DFT results

We ran transition-state theory on r²SCAN+rVV10 (no better than guessing on published processes) on the initial uptake of (ethylcyclopentadienyl)(pyrrolyl)ruthenium with no inhibitor on pair of bare W(110) and, as its reference, amorphous SiO₂ with 4.1 OH/nm² (precursor pressure of 10 Pa) (remark: this method missed its lab check on sticking probabilities; first steps on ideal surfaces, not a film's selectivity; one patch of a glass that a learned potential made; the limits are for a further step that takes 1 s or no time; the slab has a lower form; this approach missed its lab check on selectivity; uptake on SiO2 is rough; uptake on W(110) may be too high) and found that its lower limit of log10 r_uptake(W(110)) − log10 r_uptake(SiO₂) at 150 °C is 0.0 and its upper bound on log10 of the uptake-rate ratio, W(110) to SiO₂, at 150 °C is 7.1.